- Ba4CeRh3O12 [C2/m]: hybrid DFT (HSE06) calculated band gap 0.65 eV
- Tb2Ti3Si4 [P41212]: DFT (r2SCAN) elastic constant C11 210 GPa, elastic constant C12 78.2 GPa, elastic constant C13 59.4 GPa, elastic constant C33 246 GPa, elastic constant C44 80.7 GPa, elastic constant C66 104 GPa
- Cs2RbCu2F7 [I4/mmm]: r²SCAN+U per-atom electron population of the occupied Cs(5p) states 5.9, Cs 5p-band center vs. VBM (occupied states) -6.51 eV, per-atom electron population of the occupied Rb(4p) states 6.0, Rb 4p-band center vs. VBM (occupied states) -8.15 eV, per-atom electron population of the occupied Cu(3d) states 9.1, Cu 3d-band center vs. VBM (occupied states) -3.50 eV
- C16H13N3 [P-1]: r²SCAN+rVV10 formation energy relative to the convex hull 202 meV per atom, energy of cohesion 5.23 eV per atom, density 1.42 g/cm³
- Na3Li3MnBr8 [R-3m]: r²SCAN+U+rVV10 conduction-band density-of-states effective mass 8.3 m0, effective density of states in the conduction band at 300 K 6e+20 cm^-3, energy separation to the next conduction band of the same spin 0.00 eV, hole mass 2.0 m0, valence-band density-of-states effective mass 2.9 m0, valence-band effective DOS at 300 K 1.2e+20 cm^-3
- Pd2Pt2Cu [Immm]: DFT (r2SCAN) atomic volume 14.5 Å³/atom
- CoNi4Rh4 [I4/mmm]: DFT (r2SCAN) plasma frequency 5.32 eV, Fermi-surface rms average of vF 3.48 ×10⁵ m/s, ρλ 7.63 ×10⁻¹⁶ Ω m², ωp,min 5.16 eV, maximum Drude plasma frequency 5.63 eV, ρ0λ along the best axis 6.76 ×10⁻¹⁶ Ω m²
- Ti4V2Mo5 [P-1]: DFT (r2SCAN) formation enthalpy -0.06 eV per atom
- Zr4RuRh3 [I4/mmm]: DFT (r2SCAN) average net Bader charge per Zr atom 1.56 e, average net Bader charge per Ru atom -1.54 e, average net Bader charge per Rh atom -1.57 e
- CaLa3Ti4O12 [Pm]: r²SCAN+U magnetic moment per atom 0.00 Bohr magnetons per atom
- NaTlCe2Te4 [P2/m]: r²SCAN+rVV10 magnetic moment per atom 0.25 Bohr magnetons per atom
- Ti3TaMn8 [P3m1]: DFT (r2SCAN) average net Bader charge per Ti atom 1.22 e, average net Bader charge per Ta atom 0.40 e, average net Bader charge per Mn atom -0.51 e
- Mg3Zr4 [P63/m]: DFT (r2SCAN) principal component of the electric field gradient at the magnesium site -0.54 ×10²¹ V/m², asymmetry parameter of the electric field gradient at Mg 0.82, absolute value of eQV_zz/h at the magnesium nucleus 2.58 MHz, highest zero-field quadrupole resonance frequency of the Mg nuclei 0.704 MHz
- Y2Ag2Al3 [Cmcm]: DFT (r2SCAN) unscreened Drude ħω_p 3.22 eV, lowest unscreened intraband plasma energy over electric-field directions 2.89 eV, position of the lowest plasmon resonance 12.84 eV, −ε1/ε2 at 633 nm 0.05, opaque-surface solar absorptance α_sol 43 %, light transmittance τv of a 10 nm layer 30 %
- CrNiSi [P-62m]: DFT (r2SCAN) formation enthalpy -0.41 eV per atom
- LiCaRhF6 [P-31c]: DFT (r2SCAN) conduction-band density-of-states effective mass 27 m0, effective density of states in the conduction band at 300 K 3.6e+21 cm^-3, gap to the next-higher conduction band 0.00 eV, hole mass 47 m0, energy spacing of the two uppermost valence bands 0.00 eV